Simulation summary

## cubic rubidium sulfide
DFT (PBEsol) results
calculated direct gap E_g,dir: 2.423 eV

## HfNiGe (space group F-43m)
DFT (PBEsol) results
second-order elastic constant C44: 93.90 GPa
Poisson's ratio (Hill): 0.261
isotropic aggregate V_P: 5.140 km/s
transverse wave speed c_T in a polycrystalline solid: 2.925 km/s
Debye temperature from elastic constants: 383.2 K